Calculated properties

Within r2SCAN+rVV10, the reaction Si-Si + H2S → Si-SH + H-Si of one molecule with one Si-Si bond in hydrogenated a-SiC containing 42 atom % H (Si40C44H60 supercell) (at a representative 2.31 Å Si–Si bond, attacked Si coordinated by 1 H, 2 C and 1 Si, leaving Si by 2 C and 2 Si at 103°, 113° and 114° to the bond) (remark: barely checked against measurements; the glass is a bond-switching model; other bonds change too; probably about 0.2 eV too low, to judge by coupled cluster on molecules) is found to have an energy of the transition state with respect to the separated reactants (free molecule and glass) of 2.48 eV and an activation energy relative to the molecule's lowest-energy state next to the bond of 2.19 eV. The reaction Si-O + HBr → Si-Br + H-O of one molecule with one Si-O bond in bond-switching model of amorphous SiO2 at normal density (attack at the Si of one SiO4 unit, 1.6 Å bond taken as typical, leaving O shared by 2 Si with a bridging angle of 155°) was studied in r2SCAN+rVV10 (remark: barely checked against measurements; the glass is a bond-switching model; probably about 0.2 eV too low, to judge by coupled cluster on molecules; the attacked bond doesn't fully break), where its energy of the transition state with respect to the separated reactants (free molecule and glass) equals 1.85 eV and its activation energy relative to the molecule's lowest-energy state next to the bond equals 1.42 eV.